Calculations on the reaction Hf(MeCp)2Me(OMe) → HfC13H17O(Cl)* + CH3* (in which the surface's Si-Cl bond parts, with what it took from the surface in brackets; Hf(MeCp)2Me(OMe) = methoxo(methyl)bis(methylcyclopentadienyl)hafnium) on Si(100)-(2×1), with one Cl on each dimer atom (1.18 nm² cell) with r2SCAN+rVV10 (remark: not checked against measurements; a product has no bond to the surface, and might desorb) yield a ΔE, separated reactants → adsorbed products of -1.82 eV.
Calculations on the reaction [C4H9S]* + Y(MeCp)3 → MeCp* + [C4H9S]Y(MeCp)2 (Y(MeCp)3 = tris(methylcyclopentadienyl)yttrium) at a full inhibitor layer of butanethiol (bound by BuSH + OH* → C4H9S* + H2O; 3.3 per nm²) on amorphous HfO2 surface with an OH density of 6.7 nm⁻² (1.19 nm² cell) with HSE06-D3(BJ)//r2SCAN+rVV10 (remark: not checked against measurements; in the adsorbed product the ligand only bridges to the surface; one patch of a glass that a learned potential made) yield a ΔE, separated reactants → adsorbed products of -0.32 eV.
With optB88-vdW//r2SCAN+rVV10, we obtain for the reaction N-H* + RuCp2 → N-Ru(C5H5)* + CpH (RuCp2 = bis(cyclopentadienyl)ruthenium) on (111) face of TiN with a complete NH adlayer in the bulk-continuation nitrogen sites (0.93 nm² cell) (remark: not checked against measurements; the gaseous product is hardly bound there) a ΔE, separated reactants → adsorbed products of 1.53 eV.
Calculations on HfCl4 adsorbed on dried amorphous SiO2, with strained, exposed Si and 1.4 free OH per nm² (1.45 nm² cell) with transition-state theory on optB88-vdW//r2SCAN+rVV10 (remark: not checked against measurements; one patch of a glass that a learned potential made; the slab has a lower form) yield an Ea(molecular desorption, 250 °C) in the Arrhenius rate law of 1.14 eV, a log10 of the rate coefficient for molecular desorption in s⁻¹ at 150 °C of 3.5, a log10 of the rate coefficient for molecular desorption in s⁻¹ at 250 °C of 6.2, a log10 of the rate coefficient for molecular desorption in s⁻¹ at 350 °C of 7.9 and a log10 of the rate coefficient for molecular desorption in s⁻¹ at 450 °C of 9.1.
With r2SCAN+rVV10, we obtain for the reaction MoO2Cl2 → MoOCl2* + O* at a full inhibitor layer of butanethiol (bound by BuSH → C4H9S* + ½ H2; 6.1 per nm²), less one molecule per cell, on clean W(110) (1.48 nm² cell) (remark: not checked against measurements; the reference layer relaxed to a lower form; the top may be a constrained point on the way into the layer) an ETS relative to the separated reactants of -0.95 eV and a shift of the transition-state energy by the inhibitor, inhibited less uninhibited surface, each at its best site of 4.08 eV.
Calculations on tetrakis(dimethylamido)hafnium adsorbed on a full inhibitor layer of ethanol (bound by EtOH → C2H5O* + ½ H2; 7.8 per nm²), less one molecule per cell, on distorted bare cubic TaN(100) surface (1.54 nm² cell) with r2SCAN+rVV10 (remark: not checked against measurements; its electronic state is in doubt; the ideal slab's distortion is peculiar to this cell) yield an adsorption energy for molecular (undissociated) adsorption, negative if favorable of -0.67 eV.
Calculations on the reaction MoOCl4 → MoCl4* + O* on bare TiC(100) (1.21 nm² cell) with rev-vdW-DF2//r2SCAN+rVV10 (remark: r2SCAN+rVV10 missed its lab check on barriers) yield a surface reaction barrier starting from the adsorbed state of 1.68 eV and an ETS relative to the separated reactants of -1.85 eV.
With r2SCAN+rVV10, we obtain for the reaction O-H* + Hf(NO3)4 → O-Hf(NO3)3* + HNO3 on model of the native oxide film on cobalt, wurtzite CoO(0001) with bridging OH at a surface density of 5.7 nm⁻² (1.40 nm² cell) (remark: not checked against measurements) a ΔE, separated reactants → adsorbed products of -1.70 eV, a reaction energy including product desorption, relative to the separated reactants of -1.43 eV and an energy required to desorb the gaseous product of 0.28 eV.